Computed values

crystal; space group; case; measured; theory; remark; result
CsTe3Th2; P-3m1, no. 164; -; -; DFT (r2SCAN); -; highest vibration at Γ, without the longitudinal shift 166 cm⁻¹
LiP3SnTh; P-3m1, no. 164; -; -; r²SCAN+rVV10; -; "density 5.09 g/cm³; energy above competing phases 149 meV/atom; cohesive energy 4.39 eV/atom"
CISc2; P63/mmc, no. 194; -; -; r²SCAN+rVV10; -; formation energy -0.9 eV/atom
O16SbScSn7Ti3; P2/m, no. 10; -; -; DFT (r2SCAN); -; volume 16 Å³/atom
Hg10PbRuS8Se4(1-21); P1, no. 1; -; -; r²SCAN+rVV10; perhaps lowered by a distortion; surface energy 0.4 J/m2
W2Mo2C3; Pmn21; -; -; DFT (r2SCAN); -; volume 11 Å³/atom
N17Zr16(104); P-1, no. 2; -; -; DFT (r2SCAN); -; adsorption energy of whole H2O in r2SCAN -0.95 eV
ordered ZnSe0.25S0.75; P3m1, no. 156; substitutional phosphorus impurity at the sulfur site; -; r²SCAN+rVV10, against HSE06's band edges; -; "dopant acceptor level above the valence-band top 0.44 eV; defect's deepest level, from the nearer band edge 0.44 eV"
Bi5Ga2O12; C2/m, no. 12; -; -; DFT (r2SCAN); -; formation energy -1.4 eV/atom
As2CoRu; Pmn21, no. 31; -; -; DFT (r2SCAN); the magnetic order is undecided; "largest atomic moment 0.52 μB; magnetisation 0.00 T; size of the spin polarisation at Fermi level 0.00 %; lead of parallel spins over the best other order -1 meV per magnetic atom"
TlAl7W12O48; P1; -; -; DFT (r2SCAN); -; "shear modulus 34 GPa; Young's modulus 78 GPa"
Cr3Fe2O12; R-3, no. 148; -; -; r²SCAN+U; -; "density 2.98 g/cm³; energy above competing phases -25 meV/atom"
Pd3Au3Zn2Al4; P1; (100) surface; -; DFT (r2SCAN); -; surface energy 1.2 J/m2
BaInO2Sc3; P4/nmm, no. 129; -; -; DFT (r2SCAN); -; net magnetic moment 0.0 μB/atom
ZnBe4Te5; I-4; -; -; r²SCAN+rVV10; -; calculated band gap 2.4 eV
In2PbTi3; Pmma, no. 51; -; -; DFT (r2SCAN); -; "largest atomic moment 1.10 μB; magnetisation 0.00 T; size of the spin polarisation at Fermi level 0.00 %; lead of parallel spins over the best other order -43 meV per magnetic atom"
CaGa4La3; Pmmn, no. 59; -; -; DFT (PBEsol); -; calculated band gap 0.0 eV
Sr4YBiSe4; I4/m; -; -; DFT (r2SCAN); -; volume 31 Å³/atom
NSi3Zr5; P63/mcm, no. 193; -; -; DFT (r2SCAN); -; net magnetic moment 0.0 μB/atom
Mg11O21V10; Cm, no. 8; -; -; DFT (r2SCAN); -; volume 10 Å³/atom
Sc4Ru7As6; Im-3m; interstitial He; -; DFT (r2SCAN); -; change of the cell's net moment with one He atom added -0.01 μB
C3Hf3NTa; Pm-3m, no. 221; -; -; DFT (r2SCAN); -; "density 13.42 g/cm³; cohesive energy 8.08 eV/atom; states at Fermi level 0.23 per eV per atom"
CoNi3Si4; P21/m, no. 11; -; -; DFT (r2SCAN); -; volume 12 Å³/atom
InAlO3; Pnma; O vacancy; -; r²SCAN+rVV10, against HSE06's band edges; -; "defect's donor level, below the conduction-band bottom 1.31 eV; defect's deepest level, from the nearer band edge 1.61 eV; peak of the defect's emission 1.60 eV; defect's classical barrier to capture 0.54 eV"
NiPd11Zn4; P-42m; -; -; DFT (r2SCAN); -; "largest atomic moment 0.89 μB; magnetisation 0.00 T; size of the spin polarisation at Fermi level 0.00 %; lead of parallel spins over the best other order -8 meV per magnetic atom"
B2HTeTi4W; I4/mcm, no. 140; -; -; DFT (r2SCAN); -; net magnetic moment 0.0 μB/atom
Al6IrNi6Si2; R3m, no. 160; -; -; DFT (r2SCAN); -; volume 12 Å³/atom
GaS3Sc; P31c, no. 159; -; -; hybrid DFT (HSE06); -; calculated least direct gap 2.26 eV
NaSr4Ni4PtCu2; P-3m1; -; -; r²SCAN+rVV10; -; volume 25 Å³/atom
Ba3Be2O8Sr3; R32, no. 155; -; -; PBE0; -; "calculated least direct gap 5.28 eV; density 5.31 g/cm³; energy above competing phases 30 meV/atom"
InMnO4P; Pna21, no. 33; -; -; r²SCAN+U; -; bulk modulus 33 GPa
CuI; Pnma, no. 62; -; CuI (γ, F-43m): band gap 3.1 eV (direct); HSE06+D3; -; calculated band gap 2.7 eV